- Pd6AlSb (No. 38): DFT-r2SCAN average DOS within approximately ±0.4 eV of the Fermi level 0.432 states/eV per atom, energy difference ΔE with respect to the P4/mmm ordered configuration 2.757 meV atom⁻¹